Crystal  Space group  System  Method  50% quantile of the κL-weighted phonon frequency distribution [cm^-1]  90% quantile of the κL-weighted phonon frequency distribution [cm^-1]
rhombohedral ZnPtO₃  R3̄  temperature: 300 K  r²SCAN  61  153
rhombohedral NaErO₂  R3̄m  temperature: 600 K  r²SCAN  84  181
monoclinic BaSr(CO₃)₂  C2/c  temperature: 300 K  r²SCAN  41  114
orthorhombic CuRhSnS₄  Imma  temperature: 600 K  r²SCAN  44  118
tetragonal Ba₃Cu₃Sc₄O₁₂  I4/mcm  temperature: 300 K  r²SCAN  54  316
CrMoSe4  P-6m2  at 600 K  r2SCAN+rVV10  67  121
trigonal Mg₂Al₂S₅  P3̄m1  temperature: 600 K  r2SCAN+rVV10  94  188
monoclinic Ca₂HfTiO₆  P2₁/c  temperature: 600 K  r²SCAN  75  284
tetragonal MgGa₂Te₄  I4̄2m  temperature: 600 K  r2SCAN+rVV10  37  73
monoclinic CaSnV₂O₈  C2/m  temperature: 600 K  r²SCAN  62  310
rhombohedral Cr₂S₃  -  temperature: 600 K  r²SCAN  79  158
orthorhombic K₃AuSn₄  Pmmn  temperature: 300 K  r²SCAN  22  51
monoclinic Nd₃Si₂O₈Cl  C2/c  temperature: 300 K  r²SCAN  47  318
orthorhombic BaRhF₅  P2₁2₁2₁  temperature: 600 K  r²SCAN  42  115
orthorhombic Sr₃AlAs₃  Cmce  temperature: 300 K  r2SCAN+rVV10  36  101
EuFeTeO6  P-31c  at 300 K  r2SCAN+U  63  225